First-principles data

* process SnH3I(g) + e⁻ → SnH3(g) + I⁺(g) + 2e⁻: B2GP-PLYP-D3(BJ)//ωB97X-D3(BJ) (remark: not checked against measurements) 0 K thermochemical limit for the reaction 13.07 eV
* e + TeH(NCO) → H + Te(NCO)+ + 2e (dissociative ionization, gas phase): r2SCAN-D4//ωB97X-D3(BJ) (remark: not checked against measurements) 0 K thermochemical limit for the reaction 11.14 eV
* gas-phase Br⁺ formation via e⁻ + SnBr → Sn + Br⁺ + 2e⁻: r2SCAN-D4//ωB97X-D3(BJ) (remark: not checked against measurements; an atom's spin-orbit lowering may be too small) 0 K thermochemical limit for the reaction 15.29 eV
* e + RhCl2Br → Cl + RhClBr+ + 2e (dissociative ionization, gas phase): ωB97M-V//ωB97X-D3(BJ) (remark: not checked against measurements; a ground state's spin is unsure) 0 K thermochemical limit for the reaction 11.98 eV
* the gas-phase dissociative electron attachment e⁻ + NH2Br → NH2⁻ + Br: ωB97M-V//ωB97X-D3(BJ) (remark: not checked against measurements) 0 K thermochemical limit for the reaction 1.43 eV
* gas-phase dissociative ionization e⁻ + Si(O)Me2 → SiMe2⁺ + O + 2 e⁻: PBE0-D3(BJ)//ωB97X-D3(BJ) (remark: not checked against measurements) 0 K thermochemical limit for the reaction 14.04 eV
* gas-phase dissociative ionization e⁻ + MoMe6 → MoMe5⁺ (rearranged) + CH3 + 2 e⁻: r2SCAN-D4//ωB97X-D3(BJ) (remark: not checked against measurements) 0 K thermochemical limit for the reaction 7.35 eV
* gas-phase dissociative attachment (e + CF3CF2CH3 → CH3⁻ + C2F5), parent molecule: 1,1,1,2,2-pentafluoropropane: r2SCAN-D4//ωB97X-D3(BJ) (remark: not checked against measurements) 0 K thermochemical limit for the reaction 4.00 eV
* the gas-phase dissociative electron attachment e⁻ + Si(O)MeCl → SiOCl⁻ + CH3: r2SCAN-D4//ωB97X-D3(BJ) (remark: not checked against measurements) 0 K thermochemical limit for the reaction 0.46 eV
* dissociative electron attachment to gas-phase TaFCl yielding Cl⁻ and TaF: ωB97M-V//ωB97X-D3(BJ) (remark: not checked against measurements; a ground state's spin is unsure) 0 K thermochemical limit for the reaction 1.23 eV
* gas-phase dissociative ionization e⁻ + GeMeCl3 → GeCl3 + CH3⁺ + 2 e⁻: ωB97M-V//ωB97X-D3(BJ) (remark: not checked against measurements) 0 K thermochemical limit for the reaction 13.08 eV
* gas-phase dissociative ionization e⁻ + SiMe2(iBu) → SiMe2⁺ + iBu + 2 e⁻: B2GP-PLYP-D3(BJ)//ωB97X-D3(BJ) (remark: not checked against measurements) 0 K thermochemical limit for the reaction 10.23 eV
* e + SbF2Cl → Cl + SbF2+ + 2e (dissociative ionization, gas phase): ωB97M-V//ωB97X-D3(BJ) (remark: not checked against measurements) 0 K thermochemical limit for the reaction 12.26 eV
* the gas-phase dissociative electron attachment e⁻ + SeS → Se + S⁻: B2GP-PLYP-D3(BJ)//ωB97X-D3(BJ) (remark: not checked against measurements) 0 K thermochemical limit for the reaction 1.77 eV
* the gas-phase dissociative electron attachment e⁻ + FeF(CO) → Fe(CO)⁻ + F: CCSD(T)//ωB97X-D3(BJ) (remark: not checked against measurements) 0 K thermochemical limit for the reaction 4.63 eV
* gas-phase ion-pair process e⁻ + As(NCO)3 → As(NCO)2⁺ + NCO⁻ + e⁻: ωB97M-V//ωB97X-D3(BJ) (remark: not checked against measurements) 0 K thermochemical limit for the reaction 7.80 eV
* gas-phase dissociative ionization e⁻ + SiCp → Si⁺ + Cp + 2 e⁻: ωB97M-V//ωB97X-D3(BJ) (remark: not checked against measurements) 0 K thermochemical limit for the reaction 10.97 eV
* loss of F⁻ on electron attachment to an isolated CF2=CH molecule to leave neutral C2HF, parent molecule: 2,2-difluorovinyl radical: B2GP-PLYP-D3(BJ)//ωB97X-D3(BJ) (remark: not checked against measurements) 0 K thermochemical limit for the reaction -0.74 eV
* the gas-phase dissociative ionization e⁻ + ZnMeI → ZnI⁺ + CH3 + 2 e⁻: CCSD(T)//ωB97X-D3(BJ) (remark: not checked against measurements) 0 K thermochemical limit for the reaction 11.40 eV
* the gas-phase dissociative electron attachment e⁻ + IrCp(CO)(SMe2) → Ir(CO)(SMe2) + Cp⁻: PBE0-D3(BJ)//ωB97X-D3(BJ) (remark: not checked against measurements) 0 K thermochemical limit for the reaction 1.84 eV
* dissociative electron ionisation of an isolated Zn(OAc)2 molecule into Zn(OAc)⁺, neutral OAc and 2 outgoing electrons: ωB97M-V//ωB97X-D3(BJ) (remark: not checked against measurements) 0 K thermochemical limit for the reaction 12.46 eV
* reaction CuCl(OH2)(g) + e⁻ → Cu(OH2)⁻(g, weakly bound fragment complex) + Cl(g): r2SCAN-D4//ωB97X-D3(BJ) (remark: not checked against measurements) 0 K thermochemical limit for the reaction 3.40 eV
* the gas-phase dissociative electron attachment e⁻ + BCl(OiPr) → BCl⁻ + OiPr: PBE0-D3(BJ)//ωB97X-D3(BJ) (remark: not checked against measurements) 0 K thermochemical limit for the reaction 4.26 eV
* electron-impact fragmentation of CF2I2 gas into the cation CF2I⁺ and the atomic anion I⁻: B2GP-PLYP-D3(BJ)//ωB97X-D3(BJ) (remark: not checked against measurements) 0 K thermochemical limit for the reaction 7.13 eV
* gas-phase dissociative electron attachment e⁻ + SnCl3(StBu) → SnCl3⁻ + StBu: r2SCAN-D4//ωB97X-D3(BJ) (remark: not checked against measurements) 0 K thermochemical limit for the reaction -1.29 eV
* gas-phase dissociative ionization e⁻ + ZrCpMe2 → ZrMe2 + Cp⁺ + 2 e⁻: B2GP-PLYP-D3(BJ)//ωB97X-D3(BJ) (remark: not checked against measurements; a ground state's spin is unsure) 0 K thermochemical limit for the reaction 12.92 eV
* the gas-phase dissociative ionization e⁻ + BF(NH3) → B(NH3)⁺ + F + 2 e⁻: B2GP-PLYP-D3(BJ)//ωB97X-D3(BJ) (remark: not checked against measurements) 0 K thermochemical limit for the reaction 13.15 eV
* the gas-phase dissociative ionization e⁻ + CClBr → CBr + Cl⁺ + 2 e⁻: CCSD(T)//ωB97X-D3(BJ) 0 K thermochemical limit for the reaction 16.23 eV
* gas-phase dissociative ionization e⁻ + Ir(acac)(cod) → Ir(acac)⁺ + cod + 2 e⁻, acac: acetylacetonato, cod: 1,5-cyclooctadiene: B2GP-PLYP-D3(BJ)//ωB97X-D3(BJ) (remark: not checked against measurements) 0 K thermochemical limit for the reaction 12.42 eV
* gas-phase dissociative ionization e⁻ + Sn(iPr)(NMe2)3 → Sn(iPr)(NMe2)2⁺ + NMe2 + 2 e⁻: r2SCAN-D4//ωB97X-D3(BJ) (remark: not checked against measurements) 0 K thermochemical limit for the reaction 8.16 eV
* electron-impact fragmentation of InCl(OH2) gas into the cation In(OH2)⁺ and the atomic anion Cl⁻: PBE0-D3(BJ)//ωB97X-D3(BJ) (remark: not checked against measurements) 0 K thermochemical limit for the reaction 6.15 eV
* gas-phase dissociative ionization e⁻ + GaMe2(NH3) → GaMe2 + NH3⁺ + 2 e⁻: CCSD(T)//ωB97X-D3(BJ) (remark: not checked against measurements) 0 K thermochemical limit for the reaction 10.72 eV